Simulation summary

Ca₃Cd₂Cu₂As₄ (P-3m1, #164), (11-20)-plane biaxial strain: -2.25% by PET-MAD-S 1.6+D3(BJ) (machine-learned potential) → lowest zone-center optical phonon frequency (negative if imaginary) 50.72 cm^-1
BaLaNiO4 (I4mm) by MACE-MPA-0 (machine-learned potential) → lowest zone-center optical phonon frequency (negative if imaginary) 87.60 cm^-1
Si₃N₂O₃ (Cmcm, #63) by PBEsol → lowest zone-center optical phonon frequency (negative if imaginary) -61.26 cm^-1, average electronic part of the relative permittivity 4.035, mean long-wavelength refractive index 2.009
Sr₂AuSb (P4/mmm, #123) by LDA → lowest zone-center optical phonon frequency (negative if imaginary) 41.57 cm^-1
Cr₂CP₂ (R-3m, #166) by rVV10 → lowest zone-center optical phonon frequency (negative if imaginary) 128.6 cm^-1
ordered Ta₁.₅Nb₀.₅Rh₂In (Amm2, #38), (010)-plane biaxial strain: -0.8% by PET-OMAD-S (machine-learned potential) → lowest zone-center optical phonon frequency (negative if imaginary) 90.23 cm^-1
Ba3Al3Ge2SbO14 (P321), on the lattice of Ba3Ga3Ge2SbO14 by r2SCAN → lowest zone-center optical phonon frequency (negative if imaginary) 81.87 cm^-1, average electronic part of the relative permittivity 3.126, mean long-wavelength refractive index 1.768, birefringence (ne − no) 0.000
ordered SrSe₀.₅Te₀.₅ (R-3m, #166) by PBEsol → lowest zone-center optical phonon frequency (negative if imaginary) 97.75 cm^-1, average electronic part of the relative permittivity 5.914, mean long-wavelength refractive index 2.432, birefringence (ne − no) -0.012
Mg2CoSn (P63/mmc), +2% uniaxial strain along [11-20] by HSE06 → lowest zone-center optical phonon frequency (negative if imaginary) 82.69 cm^-1
TaAg₂ (Cmcm, #63) by EAM (force field) → lowest zone-center optical phonon frequency (negative if imaginary) -27.15 cm^-1
Ta₂V₃ (Fmmm, #69) by MACE-MPA-0 (machine-learned potential) → lowest zone-center optical phonon frequency (negative if imaginary) 68.88 cm^-1
PtNiGeSi (Pmm2, #25), at 7.5 GPa by SevenNet-0 (machine-learned potential) → lowest zone-center optical phonon frequency (negative if imaginary) 109.3 cm^-1
InAl4As4Sb (I-4m2), on the lattice of GaAl4As4Sb by r2SCAN → lowest zone-center optical phonon frequency (negative if imaginary) 53.93 cm^-1, average electronic part of the relative permittivity 9.101, mean long-wavelength refractive index 3.017
ordered In₀.₂Ga₀.₈P (R3m, #160), -1% axial strain in the [0001] direction by r2SCAN → lowest zone-center optical phonon frequency (negative if imaginary) 49.52 cm^-1, average electronic part of the relative permittivity 9.473, mean long-wavelength refractive index 3.078
ordered K₀.₅Na₀.₅CuSe (P-3m1, #164), (0001)-plane biaxial strain: -2% by PET-OMAD-S+D3(BJ) (machine-learned potential) → lowest zone-center optical phonon frequency (negative if imaginary) 60.75 cm^-1
BaTiIrIn (F-43m, #216) by PET-OMat-S (machine-learned potential) → lowest zone-center optical phonon frequency (negative if imaginary) 56.80 cm^-1
rutile SnO2 (P42/mnm) by AM05 → lowest zone-center optical phonon frequency (negative if imaginary) 109.6 cm^-1
Nb₃IrNi₂ (P4/mmm, #123), cell parameters taken from Nb₃IrPt₂ by HSE06 → lowest zone-center optical phonon frequency (negative if imaginary) 64.71 cm^-1
KInO2 (R-3m) by optB88-vdW → lowest zone-center optical phonon frequency (negative if imaginary) 115.3 cm^-1
Pb4Mg2S3Se3 (C2/m) by r2SCAN → lowest zone-center optical phonon frequency (negative if imaginary) -86.18 cm^-1
CaCuF₆ (R-3, #148), biaxially strained by +1.6% in the (0001) plane, cell otherwise fixed by r2SCAN → lowest zone-center optical phonon frequency (negative if imaginary) -379.8 cm^-1
epsilon1-Cu3Ge (Pmmn), -1.5% uniaxial strain along [001] by HSE06 → lowest zone-center optical phonon frequency (negative if imaginary) 104.8 cm^-1
TaV₂Ga (P4/mmm, #123) by HSE06 → lowest zone-center optical phonon frequency (negative if imaginary) 148.9 cm^-1
SrCu₃O₄ (Cmmm, #65), -0.5% axial strain in the [010] direction by PBEsol (remark: doubtful) → lowest zone-center optical phonon frequency (negative if imaginary) 123.5 cm^-1